DFT results

gas-phase reaction Ta(nPr)F4 → TaF4 + nPr
functional: PBE0-D3(BJ)
Ta-C distance to the leaving ligand in the reactant: 2.124 Å
total Wiberg-Mayer bond order to the leaving ligand: 0.94
relaxed force constant of the bond that breaks: 224 N/m
Bader charge on the leaving ligand in the reactant: -0.32 e
electronic dissociation energy to unrelaxed fragments: 355 kJ/mol

gas-phase reaction Ta(NtBu)Me3 → Ta(NtBu)Me2 + Me
functional: PBE0-D3(BJ)
Ta-C distance to the leaving ligand in the reactant: 2.153 Å
total Wiberg-Mayer bond order to the leaving ligand: 0.88
relaxed force constant of the bond that breaks: 217 N/m
Bader charge on the leaving ligand in the reactant: -0.52 e
electronic dissociation energy to unrelaxed fragments: 388 kJ/mol

the gas-phase reaction Ta(CH2Ph)Cl4 → TaCl4 + CH2Ph
functional: PBE0-D3(BJ)
Ta-C distance to the leaving ligand in the reactant: 2.170 Å
total Wiberg-Mayer bond order to the leaving ligand: 0.81
relaxed force constant of the bond that breaks: 175 N/m
Bader charge on the leaving ligand in the reactant: -0.28 e
electronic dissociation energy to unrelaxed fragments: 311 kJ/mol